PdGa in #198
functional: r²SCAN
modulus of elasticity in shear: 56.5 GPa
modulus of elasticity in tension: 150 GPa
Poisson's ratio: 0.33
density ρ: 9.92 g/cc
modulus of hydrostatic compression: 148 GPa
universal anisotropy index (5G_V/GR + KV/KR − 6): 0.01

ordered YAu2In0.5Al1.5 in #115
functional: r²SCAN
imaginary part of the interband dielectric function at 3 eV: 10
imaginary part of the interband dielectric function at 5 eV: 6.5

Pd3Au2In2 in #166
functional: r²SCAN
unscreened Drude plasma energy: 6.82 eV
minimum Drude plasma frequency over polarization directions: 6.09 eV
negative of the ratio of the real to the imaginary part of the permittivity at 633 nm: 0.83
opaque-surface solar absorptance α_sol: 29 %
T_vis of a 10 nm film: 42 %
width of the energy range where the principal components of Re ε differ in sign: 0.00 eV

Hf3Fe2Rh in #123
functional: r²SCAN
net spin moment: 0.17 Bohr magnetons per atom

WMn5 in F-43m
functional: r²SCAN
real part of the dielectric function at 633 nm: -0.54
imaginary relative permittivity (2nk) at 633 nm: 37

Ca3Mn3N5 in #2
functional: r²SCAN shifted to the HSE06 gap
index of refraction at 59° to the b-axis for a wavelength of 589 nm: 1.90
real part of the refractive index at 589 nm with the electric field 30° off the a axis: 3.04
RI at 589 nm (27° from the c axis): 3.56

Fr2Pd2AuAs2 in #12
functional: r²SCAN+rVV10
formation energy: -0.47 eV atom⁻¹

Sc2(HPO3)3 in #176
functional: r²SCAN shifted to the HSE06 gap
refractive index at 589 nm (E ⊥ c): 1.60
nc(589 nm): 1.63

MgTi2O5 (magnesium dititanate) in #63
functional: r²SCAN
3d orbital population per Ti atom (occupied states): 2.0
DOS-weighted average of E − E_VBM over occupied Ti 3d states: -2.80 eV
2p orbital population per O atom (occupied states): 5.0
DOS-weighted average of E − E_VBM over occupied O 2p states: -2.20 eV

MnTeO3 (manganese tellurite) in #62
functional: r²SCAN + SOC
magnetocrystalline anisotropy K: 0.15 MJ/m³
magnetocrystalline anisotropy energy: 0.060 meV per magnetic atom

YbGa6 in #125
functional: r²SCAN
CIE L*: 84
CIELAB a* (+ red, − green): -1
color parameter b*: 0.00
chroma in the CIE L*a*b* colour space: 1

Hg2GeS in #160
functional: r²SCAN+rVV10 shifted to the HSE06 gap
long-wavelength index of refraction: 3.87
optical permittivity ε_opt: 15.0
real refractive index (589 nm): 4.57
Δn (long-wavelength limit): 0.293
589 nm birefringence: 0.249
photon energy at which the direct absorption coefficient reaches 1 μm⁻¹: 1.13 eV

PbBi2Se2S2 in #166
functional: r²SCAN+rVV10
average Bader volume per Pb atom: 24.1 Å^3
average Bader volume per Bi atom: 23.6 Å^3
average Bader volume per Se atom: 33.4 Å^3
average Bader volume per S atom: 27.2 Å^3

Cs3PbBi2 in #72
functional: r²SCAN+rVV10
ħω_p: 1.58 eV
RMS Fermi velocity: 3.27 ×10⁵ m/s
figure of merit ρ0λ: 66.8 ×10⁻¹⁶ Ω m²
lowest free-carrier plasma energy: 0.57 eV
largest principal plasma frequency: 2.42 eV
electrical resistivity times electron mean free path (ρ·λ) for transport along the best axis: 30.0 ×10⁻¹⁶ Ω m²

K3Mn2I8 in #166
functional: r²SCAN+U+rVV10
avg. Bader charge (K): 0.87 e
avg. Bader charge (Mn): 1.16 e
avg. Bader charge (I): -0.62 e

CeMnI6 in #162
functional: r²SCAN+U+rVV10
formation energy: -1.09 eV atom⁻¹